Calculated properties

optB88-vdW predicts that the (100) face of orthorhombic CN₄Si₂ [Aea2, no. 41] (8.3 Å thick) has an electron affinity (EA) of 3.09 eV.

RPBE gives the (010) face of monoclinic HfO₂ [P2₁/c, no. 14] (5.2 Å thick) an electron affinity (EA) of 1.89 eV. Experimentally, HfO2 (phase not stated) has an electron affinity of 2.5 eV.

HSE06@PBE gives the (110) face of cubic AlN [F4̄3m, no. 216] (20.1 Å thick) an electron affinity (EA) of 2.47 eV. In the lab, AlN (wurtzite, P63mc) shows an electron affinity of 1.9 eV (298 K).

RPBE gives the (001) face of zabuyelite (CLi₂O₃) (5.8 Å thick) an electron affinity (EA) of 1.01 eV.